DFT results

TiSCl [C2/m] / rev-vdW-DF2 / avg. NN distance at the Ti site (8 neighbors) 2.604 Å